Computed values

| crystal | symmetry | system | theory | remark | result |
|---|---|---|---|---|---|
| ScYO3 | R-3 | - | r2SCAN meta-GGA | - | E_form -3.82 eV atom⁻¹ |
| Ni3Ge | P63/mmc | -2.4% uniaxial strain along [1-100] | DFT (PBEsol) | without LO-TO splitting | highest optical phonon frequency at Γ 310 1/cm |
| TiAgAl₂ | Fm3̄m | - | WC | - | D(E) averaged from about 0.2 eV below to about 0.2 eV above E_F 0.876 states/eV per atom; mean Fermi speed 2.756 10⁵ m/s |
| Cs₃GaF₆ | P1̄ | - | WC | doubtful: it includes the strain energy of another functional's geometry | E_form -2.96 eV atom⁻¹ |
| La₂Co₄SbAs₃ | Amm2 | - | WC | doubtful: it includes the strain energy of another functional's geometry | E_form -0.63 eV atom⁻¹ |
| Rb₂BiIO₆ | Fm3̄m | - | PBE0 | - | calculated smallest valence-to-conduction band gap at the same k-point 3.794 eV |
| ZrNbW2Ge2 | P4mm | - | PET-OMAD-S (machine-learned potential) | - | atomic volume 16.8 Å³/atom |
| FrCsPb2F6 | Fm-3m | -1.6% biaxial strain in the (111) plane | r2SCAN meta-GGA | - | E(ε) − E(0) 1.835 meV/atom; avg. in-plane stress (+ = tension) -0.804 GPa |
| Cs₂CdS₂ | Ibam | - | MACE-MPA-0 (machine-learned potential) | - | atomic volume 36.1 Å³/atom |
| ZrWS₄ | P2/m | - | r²SCAN+D3(BJ) | without LO-TO splitting | highest optical phonon frequency at Γ 373 1/cm |
| Ta3Mo3Al2C4 | P3m1 | - | PET-MAD-S 1.6 (machine-learned potential) | - | compression modulus 180 GPa |
| HfRuIrTl | F4̄3m | - | mBEEF | - | atomic volume 16.6 Å³/atom |
| LiAlTe₂O₈ | C2/m | on the lattice of LiAlSe2O8 | DFT (PBEsol) | - | lowest zone-centre optic mode frequency (negative when imaginary) 96.44 1/cm |
| ZrTiSe₃S₃ | Pm | - | HSE06+D3(BJ) | - | calculated E_g 1.06 eV |
| ScLaInSn | F4̄3m | - | r2SCAN meta-GGA | - | density 6.441 g/cc; average nearest-neighbor distance ⟨d_NN⟩ 3.269 Å; length of lattice vector a 7.550 Å; average distance from the Sc site to its 8 nearest neighbors 3.269 Å |
| Rb₂K₂Sr₃CaAs₄ | Fmm2 | - | HSE06 hybrid DFT | - | calculated smallest valence-to-conduction band gap at the same k-point 1.673 eV |
| AgCd2TlSe4 | I-42m | - | optB88-vdW | - | atomic volume 30.5 Å³/atom |
| Zn₂ScAl₃O₈ | R3̄m | - | MACE-MPA-0 (machine-learned potential) | - | lowest zone-centre optic mode frequency (negative when imaginary) 160.5 1/cm |
| Y₂In₂S | R3̄m | - | DFT (PBEsol) | - | atomic volume 25.5 Å³/atom |
| ordered Hg₀.₅Zn₀.₅Te | I4̄2d | at 1.5 GPa | HISS | - | atomic volume 30.4 Å³/atom |
| HfGeO₄ (hafnium germanate) | I4₁/amd | - | r2SCAN meta-GGA | - | density 7.516 g/cc; average nearest-neighbor distance ⟨d_NN⟩ 1.804 Å; length of lattice vector a 6.671 Å; lattice constant c 6.258 Å; mean Ge–neighbor distance (4 nearest neighbors) 1.742 Å |
| RbCrTeS | Cm | - | WC | doubtful | m_h* (harmonic average over directions) 5.601 mₑ |
| MgPt | P4/mmm | - | DFT-LDA | - | D(E) averaged from about 0.2 eV below to about 0.2 eV above E_F 0.224 states/eV per atom |
| CdSnAs2 | P-4m2 | - | DFT (PBEsol) | - | atomic volume 28.0 Å³/atom |